Relaxed structures from a DFT study of Se on O's site in HfZrO4 (P21)

They can include metastable forms and reference structures, such as a clean host or a free molecule. Learned potentials proposed many of the starting structures, and made any amorphous part.

A periodic cell (Hf16O63SeZr16, charge +3, atomic moments summing to 0.8 μB), relaxed in r2SCAN with forces of up to 0.41 eV/Å left:
96
Lattice="-0.0046 0 10.5321 10.0993 0 5.2652 -0.0023 10.1551 5.266" pbc="T T T"
Zr 1.075 2.728 2.51
Zr 4.51 0.083 2.929
O 2.862 3.231 3.355
O 0.246 1.272 3.826
O 0.153 6.366 3.895
O 5.465 1.426 4.073
O 0.158 3.846 4.054
O 2.93 0.633 4.378
O 8.009 0.636 4.649
O 2.796 5.9 4.584
Hf 3.878 2.576 5.13
Hf 1.141 5.1 5.437
Hf 1.16 0.001 5.458
Hf 6.302 0.033 5.588
O 2.163 3.281 5.938
O 7.187 3.261 5.959
O 2.216 8.637 6.064
O 4.82 1.284 6.528
O 10.02 1.339 6.454
O 4.823 6.357 6.475
O 4.811 3.83 6.662
O 2.162 0.752 7.133
O 2.091 5.789 7.177
O 7.17 5.765 7.173
O 7.24 0.76 7.255
Se 2.189 9.899 7.489
Zr 1.155 2.587 7.7
Zr 6.255 7.549 7.727
Zr 6.183 2.598 7.766
Zr 1.013 7.519 7.777
Zr 3.837 0.026 8.086
Zr 3.818 5.13 8.079
Zr 8.872 5.131 8.088
O 2.841 3.294 8.622
O 7.921 3.263 8.614
O 2.942 8.016 8.554
O 7.934 8.28 8.582
O 0.09 1.294 9.012
O 5.18 1.288 9.172
O 0.128 6.312 9.161
O 5.212 6.361 9.157
O 0.153 3.798 9.347
O 5.213 3.835 9.319
O 0.159 8.86 9.362
O 5.359 8.884 9.406
O 7.854 5.826 9.84
O 7.913 0.745 9.865
O 2.733 0.812 9.881
O 2.832 5.804 9.88
Hf 0.94 0.078 10.431
Hf 3.819 2.59 10.36
Hf 8.891 2.558 10.359
Hf 3.877 7.614 10.422
Hf 8.862 7.623 10.355
Hf 6.218 0.031 10.673
Hf 1.129 5.072 10.703
Hf 6.165 5.107 10.695
O 7.22 3.277 11.236
O 2.136 3.251 11.285
O 7.213 8.331 11.277
O 2.212 8.381 11.251
O 9.857 1.27 11.693
O 4.824 1.348 11.779
O 4.811 6.375 11.767
O 9.843 6.356 11.753
O 9.827 8.897 11.838
O 9.877 3.82 11.921
O 4.805 3.865 11.91
O 4.862 8.912 11.992
O 7.135 5.738 12.48
O 2.087 5.757 12.48
O 7.018 0.665 12.563
Zr 6.212 2.687 12.974
Zr 1.157 7.613 12.993
Zr 6.222 7.617 13.031
Zr 3.811 5.112 13.343
Zr 8.854 5.06 13.341
Zr 8.932 10.144 13.343
O 7.914 3.235 13.896
O 7.937 8.339 13.879
O 2.817 8.38 13.964
O 5.175 6.389 14.426
O 0.129 8.875 14.51
O 5.173 3.872 14.577
O 5.227 8.909 14.62
O 7.842 5.832 15.095
Hf 8.863 2.55 15.637
Hf 3.911 7.634 15.627
Hf 8.883 7.617 15.655
Hf 6.177 5.077 15.965
O 7.262 8.409 16.515
O 9.872 6.373 17.012
O 9.83 3.864 17.198
O 4.921 8.884 17.213
O 9.929 8.91 17.184
Zr 8.814 10.142 18.518

A periodic cell (Hf16O63SeZr16, charge +2), relaxed in r2SCAN with forces of up to 0.31 eV/Å left:
96
Lattice="-0.0046 0 10.5321 10.0993 0 5.2652 -0.0023 10.1551 5.266" pbc="T T T"
Zr 1.076 2.834 2.494
Se 2.107 0.497 2.588
O 2.86 3.29 3.393
O 0.134 1.384 3.925
O 0.186 6.387 3.884
O 5.326 1.319 3.978
O 0.149 3.911 4.065
O 2.772 0.602 4.347
O 2.843 5.84 4.55
O 7.968 0.676 4.609
Hf 3.91 2.62 5.121
Hf 6.277 0.025 5.532
Hf 1.177 5.131 5.453
O 7.199 3.225 5.926
O 2.176 8.388 5.919
O 2.187 3.281 5.958
O 4.859 6.316 6.439
O 4.8 1.269 6.47
O 10.038 1.326 6.453
O 4.842 3.81 6.642
O 2.16 0.732 7.119
O 7.194 5.716 7.149
O 7.233 0.749 7.221
O 2.162 5.819 7.179
Zr 1.163 2.576 7.722
Zr 6.218 2.58 7.747
Zr 6.316 7.497 7.706
Zr 1.248 7.69 7.723
Zr 3.859 0.004 8.064
Zr 8.945 0.038 8.068
Zr 3.854 5.1 8.066
Zr 8.9 5.155 8.085
Zr 4.444 10.028 8.072
O 2.87 3.247 8.617
O 7.931 3.279 8.606
O 3.085 8.194 8.555
O 7.978 8.248 8.573
O 0.154 1.262 9.074
O 5.197 1.266 9.12
O 5.245 6.316 9.127
O 0.205 6.375 9.108
O 0.188 3.815 9.31
O 5.228 3.801 9.324
O 0.188 8.913 9.326
O 5.414 8.83 9.391
O 7.872 5.827 9.83
O 2.785 0.748 9.929
O 7.905 0.763 9.851
O 2.857 5.8 9.851
Hf 3.839 2.55 10.371
Hf 8.902 2.592 10.367
Hf 3.873 7.6 10.362
Hf 8.897 7.609 10.38
Hf 1.143 5.113 10.654
Hf 6.187 5.08 10.698
Hf 1.049 10.147 10.792
O 7.212 3.267 11.241
O 2.191 8.366 11.21
O 2.163 3.298 11.266
O 7.251 8.358 11.264
O 4.869 1.264 11.719
O 4.84 6.35 11.735
O 9.909 6.384 11.748
O 9.812 1.288 11.767
O 4.829 3.808 11.924
O 9.909 3.834 11.913
O 9.88 8.921 11.871
O 4.869 8.904 11.95
O 7.199 5.775 12.444
O 7.054 0.614 12.535
O 2.096 5.746 12.462
Zr 6.228 2.597 12.983
Zr 1.178 7.606 12.974
Zr 6.235 7.619 13.003
Zr 3.844 5.099 13.316
Zr 8.927 5.112 13.312
O 7.941 3.232 13.864
O 2.861 8.346 13.868
O 7.935 8.38 13.868
O 5.218 6.351 14.382
O 0.143 8.878 14.515
O 5.221 3.832 14.565
O 5.222 8.887 14.584
O 7.896 5.828 15.068
Hf 8.909 2.547 15.613
Hf 3.867 7.599 15.613
Hf 8.925 7.616 15.589
Hf 1.031 10.096 15.781
Hf 6.219 5.068 15.922
Hf 6.245 10.139 15.898
O 7.294 8.352 16.484
O 9.89 6.39 16.989
O 9.801 3.894 17.139
O 4.973 8.796 17.139
O 9.911 8.909 17.183
Zr 8.835 10.153 18.569

A periodic cell (Hf16O63SeZr16, charge +3, atomic moments summing to 0.8 μB), relaxed in r2SCAN with forces of up to 0.18 eV/Å left:
96
Lattice="-0.0046 0 10.5321 10.0993 0 5.2652 -0.0023 10.1551 5.266" pbc="T T T"
O 0.031 1.303 1.202
Zr 1.097 2.809 2.474
Se 2.027 0.233 2.707
O 2.886 3.223 3.362
O 0.204 1.34 3.893
O 0.175 6.369 3.882
O 5.349 1.348 3.995
O 0.175 3.881 4.042
O 2.786 0.561 4.374
O 2.829 5.851 4.539
O 7.987 0.671 4.628
Hf 3.921 2.626 5.13
Hf 1.173 5.117 5.439
Hf 6.282 0.031 5.535
O 7.212 3.235 5.928
O 2.196 3.291 5.95
O 2.2 8.475 5.972
O 4.856 6.332 6.439
O 4.809 1.278 6.48
O 4.847 3.822 6.635
O 2.161 0.741 7.122
O 7.198 5.733 7.146
O 7.247 0.757 7.22
O 2.165 5.849 7.154
Zr 1.167 2.576 7.718
Zr 6.226 2.59 7.741
Zr 6.312 7.514 7.703
Zr 1.161 7.634 7.715
Zr 3.862 0.018 8.069
Zr 3.852 5.113 8.053
Zr 8.901 5.135 8.076
Zr 4.482 10.092 8.067
O 3.036 8.304 8.53
O 2.865 3.285 8.614
O 7.944 3.268 8.605
O 7.965 8.262 8.581
O 0.153 1.26 9.063
O 5.217 1.279 9.126
O 0.178 6.345 9.1
O 5.22 6.351 9.122
O 0.188 3.805 9.312
O 5.236 3.825 9.307
O 0.149 8.871 9.369
O 5.405 8.862 9.371
O 7.867 5.826 9.818
O 2.83 5.872 9.815
O 2.796 0.779 9.889
O 7.931 0.76 9.854
Hf 3.851 2.568 10.349
Hf 8.909 2.586 10.359
Hf 3.88 7.628 10.376
Hf 8.883 7.609 10.37
Hf 1.151 5.106 10.648
Hf 6.186 5.094 10.689
Hf 1.043 10.118 10.832
O 7.232 3.275 11.235
O 2.196 8.361 11.23
O 2.177 3.294 11.26
O 7.24 8.357 11.263
O 4.848 1.287 11.726
O 4.824 6.363 11.728
O 9.9 6.373 11.741
O 9.81 1.279 11.759
O 4.841 3.826 11.909
O 9.913 3.827 11.905
O 4.864 8.909 11.946
O 9.871 8.905 11.872
O 7.181 5.77 12.443
O 7.033 0.623 12.544
O 2.102 5.729 12.456
Zr 6.236 2.622 12.978
Zr 1.181 7.584 12.992
Zr 6.223 7.618 13.003
Zr 3.846 5.098 13.311
Zr 8.904 5.089 13.308
Zr 8.919 10.152 13.343
O 7.95 3.219 13.873
O 2.842 8.369 13.895
O 7.918 8.369 13.871
O 5.204 6.362 14.383
O 0.139 8.866 14.523
O 5.22 3.846 14.56
O 5.217 8.897 14.588
O 7.884 5.819 15.062
Hf 8.919 2.537 15.616
Hf 3.865 7.614 15.618
Hf 8.904 7.59 15.61
Hf 1.06 10.103 15.748
Hf 6.214 5.075 15.923
Hf 6.251 10.151 15.895
O 7.291 8.372 16.487
O 9.896 6.37 16.985
O 9.821 3.87 17.145
O 4.974 8.822 17.144
O 9.913 8.891 17.217
Zr 8.825 10.151 18.573

A periodic cell (Hf16O63SeZr16, charge +3, atomic moments summing to 0.8 μB), relaxed in r2SCAN with forces of up to 0.45 eV/Å left:
96
Lattice="-0.0046 0 10.5321 10.0993 0 5.2652 -0.0023 10.1551 5.266" pbc="T T T"
Zr 1.102 2.719 2.494
Zr 4.584 0.068 2.858
O 2.891 3.225 3.347
O 0.233 1.287 3.84
O 0.175 6.366 3.882
O 0.184 3.848 4.033
O 5.441 1.43 4.058
O 2.868 0.561 4.273
O 8.009 0.649 4.633
O 2.818 5.891 4.566
Hf 3.919 2.621 5.125
Hf 1.163 5.1 5.425
Hf 6.307 0.035 5.569
O 2.181 3.273 5.922
O 7.209 3.259 5.939
O 2.218 8.629 6.05
O 10.054 1.322 6.444
O 4.818 1.287 6.498
O 4.844 6.358 6.461
O 4.83 3.837 6.636
O 2.176 0.754 7.094
O 7.249 0.763 7.238
O 2.123 5.796 7.155
O 7.191 5.755 7.16
Zr 1.17 2.581 7.696
Zr 6.209 2.604 7.746
Zr 1.066 7.545 7.745
Zr 6.287 7.541 7.711
Se 2.213 10 7.664
Zr 3.85 0.032 8.072
Zr 3.839 5.138 8.07
Zr 8.9 5.129 8.073
O 2.987 8.003 8.541
O 2.861 3.295 8.6
O 7.941 3.264 8.602
O 7.96 8.27 8.574
O 0.124 1.28 9.02
O 5.205 1.29 9.137
O 0.163 6.317 9.136
O 5.239 6.361 9.147
O 0.178 3.797 9.33
O 5.237 3.837 9.3
O 0.162 8.857 9.352
O 5.386 8.885 9.385
O 7.879 5.819 9.828
O 2.765 0.813 9.857
O 7.929 0.75 9.858
O 2.859 5.795 9.87
Hf 3.842 2.592 10.337
Hf 8.914 2.564 10.345
Hf 0.997 0.04 10.448
Hf 3.892 7.616 10.406
Hf 8.88 7.618 10.352
Hf 6.242 0.018 10.639
Hf 1.149 5.074 10.685
Hf 6.187 5.107 10.685
Hf 1.118 10.139 10.744
O 7.239 3.273 11.226
O 2.219 8.376 11.232
O 2.162 3.253 11.272
O 7.234 8.342 11.267
O 4.859 1.348 11.731
O 9.841 1.269 11.71
O 9.873 6.359 11.739
O 4.832 6.376 11.754
O 9.849 8.9 11.847
O 9.901 3.819 11.904
O 4.83 3.864 11.899
O 4.874 8.916 11.97
O 7.164 5.747 12.464
O 2.108 5.755 12.467
O 6.996 0.626 12.576
Zr 6.239 2.688 12.965
Zr 1.173 7.607 12.984
Zr 6.231 7.619 13.018
Zr 3.837 5.118 13.326
Zr 8.888 5.067 13.323
Zr 8.939 10.145 13.332
O 7.945 3.226 13.874
O 2.827 8.384 13.94
O 7.936 8.352 13.873
O 5.192 6.395 14.414
O 0.14 8.876 14.513
O 5.208 3.882 14.559
O 5.224 8.913 14.602
O 7.871 5.827 15.075
Hf 8.897 2.546 15.625
Hf 3.893 7.646 15.629
Hf 8.901 7.604 15.634
Hf 6.202 5.09 15.944
O 7.283 8.394 16.496
O 9.89 6.367 16.998
O 9.851 3.854 17.182
O 4.952 8.866 17.176
O 9.936 8.905 17.183
Zr 8.826 10.145 18.533

A periodic cell (Hf32O127SeZr32), relaxed in r2SCAN with forces of up to 0.18 eV/Å left:
192
Lattice="10.1016 -10.1551 -0.0009 -10.1016 -10.1551 0.0009 -10.097 0 -10.5312" pbc="T T T"
Hf -13.978 -15.237 -10.384
Hf -8.937 -15.201 -10.379
Hf -13.954 -10.157 -10.373
Hf -8.922 -10.138 -10.36
Hf -3.865 -10.15 -10.36
Hf -13.989 -5.069 -10.355
Hf -8.92 -5.049 -10.356
O -7.98 -1.946 -9.973
O -2.893 -11.989 -9.861
O -2.87 -6.887 -9.852
O -7.917 -17.01 -9.808
O -12.923 -11.955 -9.841
O -7.894 -11.945 -9.838
O -12.948 -6.875 -9.831
O -7.897 -6.867 -9.84
O -10.326 -18.97 -9.386
O -5.23 -3.816 -9.351
O -5.255 -13.957 -9.325
O -10.291 -13.916 -9.334
O -0.287 -11.413 -9.251
O -15.323 -8.888 -9.293
O -10.297 -8.863 -9.329
O -5.238 -8.878 -9.327
O -10.291 -3.787 -9.323
O -10.346 -16.417 -9.159
O -5.241 -16.498 -9.127
O -15.266 -11.456 -9.122
O -10.268 -11.393 -9.137
O -5.232 -11.415 -9.126
O -10.279 -6.324 -9.135
O -5.226 -6.342 -9.125
O -12.989 -14.545 -8.631
O -7.966 -14.538 -8.6
O -2.889 -14.53 -8.608
O -13.009 -9.465 -8.581
O -2.874 -9.453 -8.612
O -7.939 -9.437 -8.611
O -7.939 -4.372 -8.605
Se -8.094 -19.942 -8.344
Zr -13.909 -12.752 -8.071
Zr -8.91 -12.663 -8.069
Zr -3.851 -12.673 -8.066
Zr -13.934 -7.562 -8.074
Zr -8.908 -7.586 -8.072
Zr -3.857 -7.606 -8.06
Zr -8.862 -2.447 -8.116
Zr -9.009 -17.564 -8.028
Zr -1.134 -10.11 -7.758
Zr -11.293 -15.168 -7.711
Zr -6.236 -15.213 -7.727
Zr -11.266 -10.131 -7.733
Zr -6.224 -10.136 -7.739
Zr -6.235 -5.058 -7.733
Zr -11.247 -5.023 -7.736
Zr -15.936 -10.229 -7.606
O -7.238 -17.038 -7.154
O -12.215 -12.01 -7.209
O -7.192 -11.982 -7.199
O -2.137 -11.961 -7.212
O -12.235 -6.896 -7.193
O -7.197 -6.911 -7.194
O -2.157 -6.875 -7.187
O -7.044 -2.013 -7.21
O -4.861 -13.95 -6.675
O -9.908 -13.925 -6.662
O -9.9 -8.856 -6.678
O -4.862 -8.878 -6.67
O -9.876 -3.755 -6.679
O -4.838 -3.835 -6.666
O -14.816 -8.843 -6.567
O 0.139 -8.769 -6.613
O -4.857 -16.484 -6.481
O -9.941 -16.423 -6.451
O -9.884 -11.395 -6.483
O -4.842 -11.411 -6.468
O 0.198 -11.38 -6.467
O -4.848 -6.352 -6.46
O -9.895 -6.313 -6.473
O -14.818 -11.475 -6.399
O -7.246 -14.475 -5.964
O -2.183 -14.469 -5.978
O -7.237 -9.409 -5.967
O -2.203 -9.395 -5.975
O -2.21 -4.305 -5.963
O -12.243 -9.44 -5.938
O -7.209 -4.394 -5.925
O 3.011 -9.464 -5.834
Hf -1.152 -12.662 -5.455
Hf -6.217 -17.766 -5.414
Hf -11.256 -12.665 -5.439
Hf -6.209 -12.678 -5.444
Hf -11.262 -7.597 -5.442
Hf -6.218 -7.607 -5.438
Hf -1.187 -7.6 -5.413
Hf -6.22 -2.574 -5.421
Hf -8.913 -15.21 -5.086
Hf -3.863 -15.217 -5.115
Hf -8.917 -10.135 -5.11
Hf -3.865 -10.141 -5.104
Hf 1.216 -10.123 -5.098
Hf -8.927 -5.054 -5.103
Hf -3.879 -5.082 -5.09
Hf -13.921 -10.126 -5.019
O -2.848 -17.022 -4.579
O 2.205 -11.957 -4.588
O -7.893 -11.947 -4.582
O -2.835 -11.937 -4.575
O -7.902 -6.875 -4.565
O -2.87 -6.872 -4.551
O 2.2 -6.874 -4.563
O -2.8 -1.764 -4.522
O -5.237 -13.948 -4.079
O -0.194 -13.937 -4.073
O -10.289 -8.869 -4.085
O -5.244 -8.876 -4.062
O -0.191 -8.867 -4.052
O -5.233 -3.813 -4.052
O -0.191 -3.796 -4.074
O 4.872 -8.854 -4.007
O -5.226 -16.479 -3.877
O -0.181 -16.481 -3.876
O -10.268 -11.414 -3.899
O -5.223 -11.412 -3.867
O -0.158 -11.396 -3.874
O 4.889 -11.412 -3.851
O -0.176 -6.334 -3.859
O -5.242 -6.344 -3.849
O -2.889 -14.515 -3.357
O -2.887 -19.555 -3.326
O -7.939 -14.525 -3.347
O 2.156 -14.519 -3.337
O 2.143 -9.456 -3.314
O -7.943 -9.442 -3.347
O -2.893 -9.44 -3.337
O -2.886 -4.369 -3.343
Zr -3.887 -17.727 -2.79
Zr -8.911 -12.695 -2.83
Zr -3.858 -12.674 -2.812
Zr 1.192 -12.667 -2.807
Zr -8.912 -7.588 -2.824
Zr -3.878 -7.606 -2.785
Zr 1.185 -7.601 -2.787
Zr -3.877 -2.538 -2.79
Zr -6.228 -15.221 -2.478
Zr -1.18 -15.204 -2.48
Zr -11.313 -10.164 -2.523
Zr -6.231 -10.145 -2.474
Zr -1.171 -10.133 -2.479
Zr 3.878 -10.133 -2.459
Zr -6.241 -5.071 -2.456
Zr -1.182 -5.073 -2.467
O -7.203 -11.984 -1.953
O -2.166 -17.032 -1.942
O -2.15 -11.974 -1.937
O 2.902 -11.986 -1.93
O -7.214 -6.906 -1.903
O -2.156 -6.913 -1.922
O 2.91 -6.918 -1.935
O -2.186 -1.828 -1.923
O -9.966 -8.883 -1.475
O -4.864 -13.957 -1.423
O 0.185 -13.948 -1.412
O -4.888 -8.883 -1.383
O 0.182 -8.872 -1.392
O 5.247 -8.872 -1.387
O -4.871 -3.808 -1.394
O 0.182 -3.816 -1.41
O -9.953 -11.471 -1.312
O -4.859 -16.49 -1.209
O 0.202 -16.495 -1.212
O -4.858 -11.418 -1.198
O 0.206 -11.406 -1.21
O 5.24 -11.411 -1.198
O -4.868 -6.349 -1.181
O 0.205 -6.338 -1.197
O -2.2 -14.481 -0.708
O 2.846 -14.479 -0.696
O -7.298 -9.406 -0.714
O -2.196 -9.407 -0.696
O 2.857 -9.407 -0.693
O 7.905 -9.425 -0.719
O -2.208 -4.358 -0.699
O 2.872 -4.368 -0.718
Hf -1.205 -17.747 -0.197
Hf -6.229 -12.719 -0.187
Hf -1.159 -12.675 -0.185
Hf 3.882 -12.68 -0.167
Hf -1.162 -7.599 -0.171
Hf 3.879 -7.61 -0.163
Hf -1.203 -2.558 -0.177
Hf -9.058 -10.177 -0.064
Hf -6.248 -7.623 -0.146

A periodic cell (Hf32O127SeZr32, charge +2), relaxed in r2SCAN with forces of up to 0.15 eV/Å left:
192
Lattice="10.1016 -10.1551 -0.0009 -10.1016 -10.1551 0.0009 -10.097 0 -10.5312" pbc="T T T"
Hf -19.407 -10.283 -10.498
Hf -13.986 -15.242 -10.397
Hf -8.944 -15.173 -10.377
Hf -13.95 -10.176 -10.366
Hf -3.879 -10.157 -10.364
Hf -8.922 -10.142 -10.365
Hf -8.925 -5.069 -10.37
Hf -13.988 -5.06 -10.343
O -2.9 -12.005 -9.85
O -2.881 -6.909 -9.866
O -7.997 -1.9 -9.919
O -7.905 -16.908 -9.763
O -12.928 -11.967 -9.845
O -7.895 -11.94 -9.839
O -12.937 -6.87 -9.818
O -7.886 -6.864 -9.837
O -5.232 -3.818 -9.356
O -5.254 -13.95 -9.323
O -10.306 -13.906 -9.323
O -15.236 -8.856 -9.289
O -10.297 -8.867 -9.335
O -5.248 -8.881 -9.332
O -0.244 -8.82 -9.335
O -10.287 -3.801 -9.327
O -10.371 -16.398 -9.17
O -0.289 -11.426 -9.184
O -5.23 -16.481 -9.118
O -15.27 -11.461 -9.118
O -10.265 -11.388 -9.137
O -5.232 -11.413 -9.121
O -10.272 -6.331 -9.137
O -5.227 -6.346 -9.136
Se -7.766 -19.639 -8.677
O -13.001 -14.569 -8.636
O -7.975 -14.498 -8.596
O -2.877 -14.526 -8.612
O -12.996 -9.504 -8.555
O -2.901 -9.467 -8.607
O -7.937 -9.441 -8.611
O -7.929 -4.371 -8.609
Zr -13.884 -12.778 -8.076
Zr -8.912 -12.651 -8.063
Zr -3.856 -12.676 -8.058
Zr -13.901 -7.569 -8.067
Zr -8.907 -7.595 -8.071
Zr -3.864 -7.606 -8.069
Zr -8.846 -2.51 -8.089
Zr -9.042 -17.477 -8.027
Zr -11.306 -15.15 -7.702
Zr -6.254 -15.19 -7.727
Zr -11.246 -10.139 -7.719
Zr -6.224 -10.138 -7.735
Zr -1.18 -10.102 -7.729
Zr -6.224 -5.083 -7.739
Zr -11.245 -5.046 -7.734
Zr -15.833 -10.261 -7.547
O -12.189 -12.038 -7.212
O -7.192 -11.978 -7.189
O -2.142 -11.952 -7.191
O -12.209 -6.917 -7.182
O -7.195 -6.923 -7.179
O -2.145 -6.9 -7.194
O -7.08 -1.89 -7.199
O -7.265 -16.971 -7.134
O -4.861 -13.96 -6.677
O -9.906 -13.924 -6.655
O -9.882 -8.861 -6.664
O -4.846 -8.889 -6.675
O 0.25 -8.815 -6.706
O -9.886 -3.776 -6.676
O -4.858 -3.841 -6.68
O -4.863 -16.495 -6.495
O -9.865 -11.391 -6.453
O -4.835 -11.42 -6.467
O 0.244 -11.38 -6.522
O -14.775 -8.848 -6.532
O -4.845 -6.361 -6.457
O -9.882 -6.323 -6.464
O -9.961 -16.416 -6.44
O -14.774 -11.517 -6.372
O 2.933 -9.455 -6.091
O -7.248 -14.452 -5.964
O -2.181 -14.473 -5.98
O -2.157 -9.401 -5.963
O -2.223 -4.305 -5.965
O -12.214 -9.464 -5.91
O -7.227 -9.419 -5.929
O -7.235 -4.368 -5.948
Hf -6.204 -12.69 -5.452
Hf -1.136 -12.674 -5.465
Hf -6.213 -17.751 -5.442
Hf -11.244 -12.668 -5.429
Hf -11.244 -7.611 -5.427
Hf -6.212 -7.621 -5.433
Hf -1.18 -7.599 -5.418
Hf -6.224 -2.594 -5.422
Hf -8.904 -15.211 -5.087
Hf -3.858 -15.23 -5.125
Hf -3.836 -10.16 -5.124
Hf -8.904 -10.144 -5.079
Hf 1.214 -10.141 -5.122
Hf -8.925 -5.071 -5.091
Hf -3.878 -5.098 -5.086
Hf -13.892 -10.135 -4.991
O -2.849 -17.041 -4.583
O -2.813 -11.955 -4.573
O 2.217 -11.953 -4.59
O 2.209 -6.877 -4.572
O -7.845 -11.92 -4.529
O -7.885 -6.883 -4.529
O -2.85 -6.891 -4.545
O -2.771 -1.752 -4.497
O -5.225 -13.959 -4.083
O -0.19 -13.948 -4.071
O -10.263 -8.883 -4.057
O -5.217 -8.908 -4.089
O -0.181 -8.883 -4.091
O -5.244 -3.838 -4.057
O -0.184 -3.808 -4.075
O 4.84 -8.873 -4.036
O -5.239 -16.488 -3.898
O -0.179 -16.495 -3.87
O -10.242 -11.429 -3.873
O -5.181 -11.44 -3.88
O -0.149 -11.401 -3.902
O 4.89 -11.428 -3.856
O -0.164 -6.35 -3.865
O -5.229 -6.375 -3.833
O -7.93 -14.512 -3.357
O -2.89 -14.547 -3.355
O 2.186 -9.443 -3.399
O -2.895 -19.553 -3.302
O 2.164 -14.53 -3.332
O -2.909 -9.465 -3.327
O -2.89 -4.381 -3.348
O -7.912 -9.444 -3.217
Zr -3.897 -17.723 -2.804
Zr -8.91 -12.717 -2.812
Zr -3.818 -12.716 -2.803
Zr 1.195 -12.673 -2.811
Zr -8.913 -7.592 -2.792
Zr -3.882 -7.642 -2.771
Zr 1.198 -7.618 -2.8
Zr -3.89 -2.556 -2.792
Zr -6.162 -10.233 -2.58
Zr -6.226 -15.223 -2.485
Zr -1.173 -15.221 -2.477
Zr -11.327 -10.191 -2.525
Zr -1.167 -10.147 -2.493
Zr 3.887 -10.143 -2.464
Zr -6.245 -5.093 -2.451
Zr -1.183 -5.101 -2.49
O -2.168 -17.058 -1.938
O -2.135 -11.979 -1.941
O 2.896 -11.984 -1.934
O -7.243 -11.908 -1.89
O -2.16 -6.93 -1.933
O 2.904 -6.909 -1.939
O -2.213 -1.852 -1.915
O -7.218 -6.947 -1.833
O -4.878 -13.96 -1.422
O 0.184 -13.951 -1.411
O -9.95 -8.928 -1.442
O -5.07 -8.9 -1.375
O 0.172 -8.89 -1.417
O 5.259 -8.878 -1.394
O 0.171 -3.85 -1.418
O -4.877 -3.821 -1.395
O 0.088 -1.382 -1.299
O -4.864 -16.491 -1.226
O 0.2 -16.507 -1.203
O -4.856 -11.427 -1.208
O 0.206 -11.41 -1.219
O 5.231 -11.42 -1.195
O -4.835 -6.353 -1.175
O 0.204 -6.36 -1.204
O -2.205 -14.482 -0.716
O 2.85 -14.484 -0.7
O 7.942 -9.476 -0.689
O -2.239 -9.389 -0.716
O 2.845 -9.399 -0.724
O -2.214 -4.388 -0.71
O 2.85 -4.333 -0.73
Hf -1.216 -17.751 -0.198
Hf -6.245 -12.715 -0.173
Hf -1.154 -12.675 -0.184
Hf 3.874 -12.684 -0.167
Hf -1.163 -7.606 -0.179
Hf 3.877 -7.618 -0.171
Hf -1.262 -2.634 -0.179
Hf -6.199 -7.515 -0.07
O -7.467 -9.326 0
